Simulation summary

Calculations on the reaction Al-O + HCl → Al-Cl + H-O of one molecule with one Al-O bond in glassy Al2SiO5 (at one 1.92 Å bond picked for a low transition state, with the attacked Al bonded to 5 O, and the leaving O to 3 Al at angles of 124° and 127° to the bond, with the molecule beside it, before it reacts) with r²SCAN+rVV10 (remark: a learned potential made the glass) yield an interatomic distance from the attacked Al center to the leaving-group O of 1.92 Å, a r(Al_attacked–Cl_molecule) of 3.58 Å, a distance between the attacking molecule's chlorine and the transferring hydrogen of 1.33 Å and an O(leaving)–H(transferred) distance of 3.86 Å.